Simulation summary

formula & symmetry & case & functional & density of states N(E) averaged over approximately EF ± 0.4 eV [states/eV per atom] \\
\hline
Ta5B6 (tantalum boride) & Cmmm & nitrogen atom occupying a boron lattice site (NB) (site 3 of 3), doped with 16.7% nitrogen & PBEsol & 0.266 \\